Within r2SCAN meta-GGA, the (10-12) surface of Mg2AsI6Br in P-3 is found to have a surface energy γ of 0.08 J m⁻².